First-principles data

As measured, SiO2 (P3221) has a band gap of 9.0 eV (quartz, approximate). WC gives low quartz (SiO$_{2}$) a calculated energy band gap of 5.87 eV. revPBE gives SnSi$_{5}$C$_{6}$ (space group P3m1) an effective mass of electrons of 0.42 m_0.